Simulation summary

Q: What does DFT (r2SCAN) give for BaLaPt8B2 [P6/mmm]?
A: The density is 15.14 g/cm³, the energy above competing phases is 37 meV/atom, the cohesive energy is 6.05 eV/atom and the states at Fermi level is 0.25 per eV per atom.

Q: What does r2SCAN+rVV10 give for BiSiTe3 [P-31m]?
A: The density is 6.12 g/cm³, the energy above competing phases is -38 meV/atom and the cohesive energy is 3.19 eV/atom.

Q: What does DFT (r2SCAN) give for V2MnNi [Fm-3m]?
A: The density is 7.22 g/cm³, the energy above competing phases is 149 meV/atom, the cohesive energy is 4.37 eV/atom and the states at Fermi level is 1.21 per eV per atom.

Q: What does DFT (r2SCAN) give for SrCa(CO3)2 [Pmc2_1]?
A: The density is 3.34 g/cm³, the energy above competing phases is 3 meV/atom and the cohesive energy is 6.06 eV/atom.

Task: estimate the DFT (r2SCAN) result for alpha-Zr [P6_3/mmc].
Answer: density 6.45 g/cm³, cohesive energy 5.68 eV/atom and states at Fermi level 0.764 per eV per atom
In the lab, it shows a density of 6.49 g/cm³ (hexagonal) and a cohesive energy of 145.5 kcal/mol (α, A3, heat of sublimation at 298 K).

Task: estimate the DFT (r2SCAN) result for trigonal YOF.
Answer: density 5.23 g/cm³, energy above competing phases -28 meV/atom and cohesive energy 6.82 eV/atom
In experiments on YOF (R-3m), the density is 5.23 g/cm³ (rhombohedral, powder, X-ray density, X-ray diffraction).

Task: estimate the r2SCAN+U result for raspite (PbWO4) [P2_1/c].
Answer: density 8.30 g/cm³ and energy above competing phases -64 meV/atom
In the lab, PbWO4 (P21/c) shows a density of 8.46 g/cm³ (monoclinic).

Q: What does DFT (r2SCAN) give for Ba2NiUO6 [Fm-3m]?
A: The density is 7.66 g/cm³, the energy above competing phases is -13 meV/atom and the cohesive energy is 6.07 eV/atom.